Calculated properties

When C on N's site next to a vacancy of N in beta-Si3N4 (P63/m) (charge -1, spin 1/2, on the N site with 3 Si at a mean 1.73 Å and the N site with 3 Si at a mean 1.74 Å, about Cs symmetry, nucleus: N with 3 Si at 1.72 to 1.77 Å, 1.77 Å from the atom with the most spin) is calculated with r2SCAN on HSE06 geometries, the quadrupole coupling eQVzz/h of ¹⁴N is -2.20 MHz and the net spin on the atom (in its Voronoi cell) is 0.080 electrons.
We ran r2SCAN on HSE06 geometries on a Fe-on-Ga substitution next to a N vacancy defect (FeGa–VN) in wurtzite GaN (P6₃mc) (charge +2, spin 2, about Cs symmetry, nucleus: N with 3 Ga at 1.92 to 1.96 Å and 1 Fe at 1.93 Å, 1.93 Å from the atom with the most spin) and found that its quadrupole coupling eQVzz/h of ¹⁴N is -0.78 MHz and its net spin on the atom (in its Voronoi cell) is 0.151 electrons.